DFT results

Calculations on InGaTeS (space group R3m) (Cm order with 100% unlike pairs) with PET-OMat-S (machine-learned potential) (remark: doubtful: it includes the strain energy of another functional's geometry) yield an energy relative to the Pm order with 100% unlike pairs of -17.88 meV/atom.